Calculated properties

DFT-r2SCAN run on SrY2S3 [P-3m1], P substituting for S (next to 6 Y), 1 in 12 finished: substitutional energy = 0.37 eV
DFT-HSE06 run on Nb8AsP7 [Amm2, #38], Bi_P defect (site 3 of 5), 1 in 14 finished: substitutional energy = 3.99 eV
AM05 run on V2IrCoGe2 [Pm, #6], Nb_V defect (site 2 of 8), 1 in 16 (remark: doubtful: it includes the strain energy of another functional's geometry) finished: substitutional energy = -0.13 eV
DFT-PBEsol run on Y6PdNi [Pmc21, #26], Ti_Y defect (site 2 of 4), 1 in 24 (remark: doubtful) finished: substitutional energy = 1.12 eV
DFT-r2SCAN run on Sc2IrO6 [P42/mnm], Sr substituting for Sc, 1 in 8 finished: substitutional energy = 4.41 eV
DFT-PBEsol run on Ga3Al5As7Sb [Cm, #8], Hg_Ga defect (site 2 of 3), 1 in 6 finished: substitutional energy = 1.44 eV
DFT-r2SCAN run on ilmenite-type ZnSiO3, Se_Zn defect, 1 in 8 finished: substitutional energy = 6.26 eV
r2SCAN+rVV10 run on D022 NbAl3, Co_Al defect (site 2 of 2), 1 in 27 finished: substitutional energy = 1.23 eV
PET-OMat-S (machine-learned potential) run on SrInB2O6 [R-3, #148], Ge_B defect, 1 in 8 finished: substitutional energy = 1.46 eV
r2SCAN+D3(BJ) run on Sr3Bi2Se6 [R-3m, #166], As_Bi defect, 1 in 6 finished: substitutional energy = 1.12 eV
DFT-HSE06 run on Ni2InO4 [I41/amd, #141], S_O defect, 1 in 16 (remark: doubtful: it includes the strain energy of another functional's geometry) finished: substitutional energy = 1.48 eV
r2SCAN+rVV10 run on InNbO4 [C2/m, #12], Lu_In defect, 1 in 6 (remark: doubtful: it includes the strain energy of another functional's geometry) finished: substitutional energy = -5.16 eV
DFT-HSE06 run on SnGe3S2Te2 [Pm, #6], Al_Ge defect (next to 1 S), 1 in 12 (remark: doubtful: it includes the strain energy of another functional's geometry) finished: substitutional energy = -0.26 eV
DFT-PBEsol run on GaAl3As2Sb2 [P3m1, #156], Hg_Ga defect, 1 in 4 finished: substitutional energy = 0.85 eV
PET-OMat-S (machine-learned potential) run on B2 VRu [Pm-3m], Bi substituting for Ru, 1 in 16 finished: substitutional energy = 3.45 eV
r2SCAN+SOC run on LaRu4B4 [P42/n, #86], Ce_La defect, 1 in 4 (remark: doubtful: it includes the strain energy of another functional's geometry) finished: substitutional energy = -0.19 eV